Simulation summary

Formula & Space group & Case & Functional & Remark & Result \\
\hline
TaN (tantalum mononitride) & P$\bar{6}$2m, no. 189 & Ce$_{Ta}$ defect (3-fold site), 1-in-18 replacement & r2SCAN meta-GGA & doubtful: the average over energy may be far from the value at the Fermi level itself, and can even change the other way & density of states N(E) averaged over approximately E$_{F}$ ± 0.4 eV 0.194 states/eV per atom \\
Mg$_{2}$Pd$_{9}$Au & P4/mmm, no. 123 & - & rev-vdW-DF2 & - & density of states N(E) averaged over approximately E$_{F}$ ± 0.4 eV 0.862 states/eV per atom \\
MgHf$_{4}$N$_{5}$ & I4/m, no. 87 & H$_{i}^{0}$ defect, 30-atom simulation cell & DFT (PBEsol) & - & density of states N(E) averaged over approximately E$_{F}$ ± 0.4 eV 0.198 states/eV per atom \\
Ba3Ge2Te6 & I4/mmm & neutral Te vacancy (6-fold site), 33-atom cell & DFT (PBEsol) & - & density of states N(E) averaged over approximately E$_{F}$ ± 0.4 eV 0.203 states/eV per atom \\
Fe$_{5}$Sn & P$\bar{3}$m1, no. 164 & Sn$_{Fe}^{0}$ defect (next to 8 Fe and 3 Sn), 36-atom simulation cell & DFT-LDA & - & density of states N(E) averaged over approximately E$_{F}$ ± 0.4 eV 0.909 states/eV per atom; spin polarization around the Fermi energy -17.13 %; largest single-site spin moment (m$_{max}$) 2.371 μ_B \\
MoSi2-type Ti2Pd & I4/mmm & Rh substituting for Ti, 1 in 18 & r²SCAN+SOC & - & density of states N(E) averaged over approximately E$_{F}$ ± 0.4 eV 0.801 states/eV per atom \\
Sr$_{3}$Pd$_{2}$As$_{3}$ & Cmcm, no. 63 & - & r2SCAN meta-GGA & - & density of states N(E) averaged over approximately E$_{F}$ ± 0.4 eV 0.352 states/eV per atom \\
CuAl2-type AgIn$_{2}$ & - & Hf$_{Ag}$ defect, 1-in-8 replacement & HISS & - & density of states N(E) averaged over approximately E$_{F}$ ± 0.4 eV 0.362 states/eV per atom \\
CaCu$_{4}$P$_{2}$ & R$\bar{3}$m, no. 166 & Si$_{P}$ defect, 1-in-8 replacement & HSE06 hybrid DFT & - & density of states N(E) averaged over approximately E$_{F}$ ± 0.4 eV 0.139 states/eV per atom \\
YIrAl$_{4}$Si$_{2}$ & P4/mmm, no. 123 & Ge$_{Al}$ defect, 1-in-16 replacement & OFR2 & - & density of states N(E) averaged over approximately E$_{F}$ ± 0.4 eV 0.295 states/eV per atom \\
Ti$_{4}$PdS$_{8}$ & C2/m, no. 12 & V$_{S}^{0}$ defect (site 2 of 3), 26-atom simulation cell & HSE06 hybrid DFT & - & density of states N(E) averaged over approximately E$_{F}$ ± 0.4 eV 0.326 states/eV per atom \\
LaAl2Sn2 & Fmmm & - & HSE12s+SOC & - & density of states N(E) averaged over approximately E$_{F}$ ± 0.4 eV 0.594 states/eV per atom \\